{"compound": "LaSi2", "space_group": "P6/mmm", "system": "(11-22) surface", "method": "r2SCAN+rVV10", "surface formation energy [J/m²]": 0.94}
{"compound": "Mo3VSn3SbO16", "space_group": "Cmm2, orthorhombic", "method": "r2SCAN", "ΔEf [eV per atom]": -1.96}
{"compound": "Al4ZnMgO8", "space_group": "R3m, rhombohedral", "method": "r2SCAN", "self-trapped hole level depth [eV]": 1.29, "self-trapping energy EST of a hole [eV]": 0.49}
{"compound": "AlW", "space_group": "P4/nmm, tetragonal", "method": "r2SCAN", "volume per atom [Å³ per atom]": 15.3}